| formula | symmetry | case | theory | remark | result |
|---|---|---|---|---|---|
| RuSi | Pm$\bar{3}$m, #221 | Ge dissolved, Δμ$_i$ ≤ 0 and vacancy E$_f$ ≥ 0 as the only bounds on the rich limits, no limits from other compounds | DFT-r2SCAN | not checked against measurements | equilibrium interstitial diffusion activation energy Q in the Ru-rich limit, measured from its lowest-energy site 7.79 eV; equilibrium interstitial diffusion activation energy Q in the Si-rich limit, measured from its lowest-energy site 7.52 eV |
| Sc(OH)$_2$(H$_2$O)–OSc(OH)$_2$(H$_2$O) + H2O (aqueous Sc–O cleavage, Sc$_2$O$_3$ cluster model) | - | microsolvated by 3 additional waters, hydrolysis in pure water | PBE0-D3(BJ)/SMD//B3LYP-D4 | this method missed its lab check; the change with temperature is unreliable; the metal has fewer neighbors than in many solids, so may react far more easily than its film; the metal may hold too few waters; ωB97M-V's barriers on metals are below measured ones; forms with a further bridge, which can be much lower, were left out | lg(k/s⁻¹) per bond from Eyring theory in pure H2O at 80 °C 8.5; lg(k/s⁻¹) per bond from Eyring theory in pure H2O at 160 °C 9.1 |
| diffusion of the pair of substitutional S and a vacancy on Ni sites along the coincidence interface of NiAl(110) with N-terminated wurtzite AlN(000-1) | - | near-coincidence 8:11 cell, rotated through 12.4°, AlN layer under 3.7% and -2.7% in-plane strain | RPBE | the same calculation in r2SCAN missed its lab check; an idealized interface; a path might leave an antisite behind; a lower path may exist | migration energy barrier in the [001] direction 3.27 eV; migration energy barrier in the [1$\bar{1}$0] direction 2.27 eV; lowest activation energy for migration along the boundary minus that in the bulk -0.21 eV; migration barrier in the easiest direction minus the bulk's, plus the segregation energy -3.57 eV |
| reaction Ir(MeCp)(chd)* → Ir(MeCp)* + chd* on Ir(111) precovered with 5.6 CO per nm² | - | 1.61 nm² cell, chd: 1,3-cyclohexadiene | rev-vdW-DF2 | DFT didn't follow the whole path | stretched Ir-C bond length in the TS geometry (bond breaking) 2.14 Å; ν$_{imag}$ of the transition state (magnitude, slab frozen) 154 cm⁻¹; net QTAIM charge on the adsorbate in the transition state 0.88 e; ZPVE correction to the forward barrier height -0.03 eV |